| Formula | Space group | Theory | Maximum local spin magnetic moment μ$_{spin}$ within a sphere [μB] |
|---|---|---|---|
| Na$_6$MnCl$_8$ | Fm-3m, cubic | r2SCAN+U | 4.52 |